First-principles data

Task: estimate the PBEsol result for a film with its surfaces parallel to the (101̄0) planes of BiKSr (around 10 angstroms thick, outermost bismuth swapped out for arsenic).
Answer: ⟨dNN⟩ 3.129 Å, vertical distance between the top and bottom atoms 8.227 Å and nearest-neighbor distance between a substituted site and the rest of the film 3.014 Å

Q: What does r²SCAN give for Al₂As₂Sr(112̄0) surface (No. 194) (8.0 Å thick film)?
A: The ⟨dNN⟩ is 2.534 Å, the height difference between the highest and lowest nuclei in the film is 6.244 Å and the min. internuclear distance is 2.352 Å.